Task: estimate the PBE hop and exchange barriers with kinetic Monte Carlo result for the Au/Pd(100) system at a strain of −2%, a growth temperature of 470 K and a deposition flux of 100 monolayers/s.
Answer: fraction exchanged into the seed 0.0 %